Calculated properties

DFT-r2SCAN gives N on O's site near the interface of amorphous Al2O3 on amorphous InGa3Zn2O8 (0.2 Å into the amorphous InGa3Zn2O8 from interface 1) (remark: one site in one model; the glass itself may hold the carrier; a nearby site is lower; a lower state of another sort isn't counted; includes a wider rearrangement of the stack; the same calculation in HSE06 missed its lab check) a thermodynamic charge-state transition energy (+3/+2) measured from the valence band top of amorphous InGa3Zn2O8 of 0.98 eV.

TASK predicts that N substituting for O near the a-HfO2/a-InGa3Zn2O8 interface (0.6 Å into the amorphous InGa3Zn2O8 from interface 1, at a site bonded to 1 Ga + 1 Hf + 1 Zn) (remark: one site in one model; a metastable level in HSE06; the glass itself may hold the carrier; includes a wider rearrangement of the stack; not converged with the cell's size; an unsure charge correction; the same calculation in HSE06 missed its lab check) has a thermodynamic charge-state transition energy (+5/+4) measured from the valence band top of amorphous InGa3Zn2O8 of 2.12 eV.